DFT results

crystal & symmetry & method & result \\
\hline
Y2PS & #123 & r²SCAN & resistivity times mean free path along worst axis 17.4 ×10⁻¹⁶ Ω m² \\
CaLa2Te4 & #63 & r²SCAN+rVV10 & quadrupole coupling size (La) 12.9 MHz; highest NQR line (La) 2.75 MHz \\
Ca3Sn2O7 & #36 & r²SCAN shifted to the HSE06 gap & refractive index at long wavelengths 1.88; electronic permittivity 3.52; refractive index at 589 nm 1.91; birefringence at long wavelengths 0.006; birefringence at 589 nm 0.007; Abbe number 38 \\
Tl3Pb2NpTe6 & #12 & r²SCAN+rVV10 & volume 34.6 Å³ per atom \\
InHf5S8 & #12 & r²SCAN & plasma frequency 2.22 eV; rms Fermi velocity 2.70 ×10⁵ m/s; resistivity times mean free path 29.9 ×10⁻¹⁶ Ω m²; lowest plasma frequency 1.32 eV; highest plasma frequency 3.21 eV; resistivity times mean free path along best axis 15.1 ×10⁻¹⁶ Ω m² \\
Y2HfPt9 & #123 & r²SCAN & bulk modulus 203 GPa \\
PtF3 & R-3 & r²SCAN & formation energy -1.32 eV per atom \\
Mo3N2 & #166 & r²SCAN & unscreened plasma energy of free electrons 5.76 eV; least unscreened plasma energy over polarisations 4.58 eV; lowest plasmon 12.95 eV; sunlight absorbed by an opaque piece 41 %; daylight through a 10 nm film 23 %; width of hyperbolic range 0.00 eV \\